Y2CBr2 [R-3m], +1.2% shear strain between [11-20] and [0001] by DFT-LDA (remark: without LO-TO splitting) → highest optical phonon frequency at Γ 515 1/cm
ordered Zr0.25Ti0.75B [Pmm2] by DFT (PBEsol) (remark: without LO-TO splitting) → highest optical phonon frequency at Γ 783 1/cm
Sr6ZrSe8 [Fm-3m] by r2SCAN meta-GGA (remark: without LO-TO splitting) → highest optical phonon frequency at Γ 190 1/cm
BaHSBr [P63mc], on the lattice of BaHSI by r2SCAN+D3(BJ)-ATM (remark: without LO-TO splitting) → highest optical phonon frequency at Γ 2695 1/cm
CuNbO3 [C2/m], -3% biaxial strain in the (100) plane by DFT (PBEsol) (remark: without LO-TO splitting) → highest optical phonon frequency at Γ 867 1/cm
InGaS3 [P21/m] by DFT-LDA (remark: without LO-TO splitting) → highest optical phonon frequency at Γ 394 1/cm
NaIrTe2 [P63/mmc] by vdW-DF3-opt2 (remark: without LO-TO splitting) → highest optical phonon frequency at Γ 179 1/cm
GaAlSe2 [Pnma] by r2SCAN meta-GGA (remark: without LO-TO splitting) → highest optical phonon frequency at Γ 419 1/cm